compound  space group  system  theory  remark  surface energy γ [J m⁻²]
orthorhombic dicalcium stannide(001) surface  -  film 19.2 angstroms in thickness  optB88-vdW  doubtful: it includes the strain energy of another functional's geometry  1.04
MnP-type zirconium monotelluride(001) surface  -  film 10.5 angstroms in thickness  DFT (PBE)  -  1.03
dilithium metasilicate(110) surface  Cmc21, no. 36  film 9.3 angstroms in thickness  DFT (r2SCAN)  -  1.08
MgCdZn3Se5(100) surface  Imm2, no. 44  film 4.1 angstroms in thickness  PET-OMat-S (machine-learned potential)  -  0.25
Ag3CuSn2  Immm  (010) surface, 6.3 Å film  PET-OMat-S (machine-learned potential)  -  0.62
Ti6GaAl5(001) surface  C2/m, no. 12  film 11.8 angstroms in thickness  PW91  doubtful: it includes the strain energy of another functional's geometry  1.68
HfTiSe4(110) surface  I41/amd, no. 141  film 6.2 angstroms in thickness  DFT (PBEsol)  -  0.23
strontium disilicide(001) surface  P4332, no. 212  film 8.1 angstroms in thickness  PET-OMat-S (machine-learned potential)  -  0.70
zinc-blende indium mononitride(110) surface  -  film 8.8 angstroms in thickness  PBE+D3(BJ)  doubtful: it includes the strain energy of another functional's geometry  1.62
MnP-type nickel monosilicide(100) surface  Pnma, no. 62  film 15.3 angstroms in thickness  PBE+D2  doubtful: it includes the strain energy of another functional's geometry  2.68
rubidium graphite(10-10) surface  P6/mmm, no. 191  film 4.3 angstroms in thickness  DFT (PBE)  -  1.85
zinc-blende GaSb  F-43m  (110) surface, 13.2 Å film  TPSS  doubtful: it includes the strain energy of another functional's geometry  0.45
rock-salt strontium monotelluride(001) surface  -  film 13.4 angstroms in thickness  SCAN  doubtful: it includes the strain energy of another functional's geometry  0.34
wurtzite AlP  P63mc  (10-10) surface, 10.0 Å film  PBE+D3(BJ)  doubtful: it includes the strain energy of another functional's geometry  1.03
delta-TaNi3(100) surface  -  film 6.3 angstroms in thickness  vdW-DF-cx  doubtful: it includes the strain energy of another functional's geometry  2.95
KNbS2(11-20) surface  P63/mmc, no. 194  film 8.5 angstroms in thickness  DFT (PBE)  doubtful: it includes the strain energy of another functional's geometry  1.01
LiCl  P63mc  (11-20) surface, 9.8 Å film  vdW-DF-cx  -  0.36
VW  Cmmm  (010) surface, 6.6 Å film  SevenNet-0 (machine-learned potential)  -  4.13
LaYSc2O6  Cm  (010) surface, 3.5 Å film  DFT (PBEsol)  -  1.08
SnGeO4(100) surface  Pmn21, no. 31  film 9.2 angstroms in thickness  DFT (PBE)  doubtful: it includes the strain energy of another functional's geometry  1.39
wurtzite gallium mononitride(10-10) surface  P63mc, no. 186  film 8.4 angstroms in thickness  Stillinger-Weber (force field)  -  2.09
RhCo(11-20) surface  P-6m2, no. 187  film 9.2 angstroms in thickness  PET-OMat-S (machine-learned potential)  -  2.36
Si3C(11-20) surface  R3m, no. 160  film 8.2 angstroms in thickness  DFT (LDA)  doubtful: it includes the strain energy of another functional's geometry  1.15
TiMoN2(11-20) surface  P-6m2, no. 187  film 5.7 angstroms in thickness  DFT (PBEsol)  -  2.96
Mg5Ge(10-10) surface  R32, no. 155  film 7.8 angstroms in thickness  DFT (PBE)  -  0.55
Cd2Zn2S3Te(11-20) surface  P3m1, no. 156  film 10.1 angstroms in thickness  PET-OMAD-S+D3(BJ) (machine-learned potential)  -  0.42
L11 NiCu(10-10) surface  R-3m, no. 166  film 3.6 angstroms in thickness  MEAM (force field)  -  1.55
B2 cobalt monoaluminide(110) surface  -  film 8.0 angstroms in thickness  DFT (PBEsol)  -  2.44
Tc  Fm-3m  (001) surface, 21.3 Å film  DFT (PBE)  -  2.94
ZrVSi(100) surface  P4/nmm, no. 129  film 9.2 angstroms in thickness  DFT (PBE)  -  2.48
NbWMo2  Cmm2  (010) surface, 9.1 Å film  DFT (LDA)  doubtful: it includes the strain energy of another functional's geometry  3.16
KAg2AsO4(100) surface  I-42m, no. 121  film 11.8 angstroms in thickness  DFT (r2SCAN)  -  0.39